HgBeTe2 in Pna21 by r2SCAN+rVV10 => net magnetization 0.00 Bohr magnetons per atom
TiNb in #65 by r2SCAN (remark: the magnetic order is undecided) => net magnetization 0.00 Bohr magnetons per atom
La16As2O16Te3Se2 in #12 by r2SCAN+rVV10 => net magnetization 0.00 Bohr magnetons per atom
Ba3CaRu2O9 in P63/mmc by r2SCAN => net magnetization 0.00 Bohr magnetons per atom
Si4ON4 in #26 by r2SCAN => net magnetization 0.00 Bohr magnetons per atom
GeTe2 (germanium ditelluride) in #142 by r2SCAN => net magnetization 0.00 Bohr magnetons per atom
Nb8Mo6O7 in #123 by HSEsol => net magnetization 0.00 Bohr magnetons per atom
Li2Y6N7 in #148 by r2SCAN => net magnetization 0.00 Bohr magnetons per atom
InSb2SeS3Cl in #10 by r2SCAN+rVV10 => net magnetization 0.00 Bohr magnetons per atom
Rb6MgTl6Sn6 in #148 by r2SCAN => net magnetization 0.00 Bohr magnetons per atom
Cs2HfO3 in #63 by r2SCAN => net magnetization 0.00 Bohr magnetons per atom
K2IrVO6 in #225 by r2SCAN => net magnetization 0.18 Bohr magnetons per atom